DFT results

r2SCAN on HSE06 geometries gives Al on Zr's site next to Y on Hf's site in HfZrO4 (Pc) (polar orthorhombic phase, Hf and Zr in alternate (001) planes, charge -1, spin 1/2, about C1 symmetry, nucleus: Zr with 7 O at 2.02 to 2.40 Å, 2.4 Å from the atom with the most spin) (remark: this charge is never the stable one) a quadrupolar coupling constant of ⁹¹Zr of -33.9 MHz and a spin-up minus spin-down electron count in the atom's Voronoi cell of -0.011 electrons.

DD-PBE0 on HSE06 geometries gives the Nb–vacancy complex (Nb_Zr–V_O) in monoclinic ZrO2 (P2_1/c) (charge +2, spin 1/2, on the O site with 3 Zr at a mean 2.09 Å, about C1 symmetry, nucleus: Zr with 7 O at 2.05 to 2.28 Å, 3.4 Å from the atom with the most spin) (remark: not checked against measurements) a quadrupolar coupling constant of ⁹¹Zr of -31.1 MHz.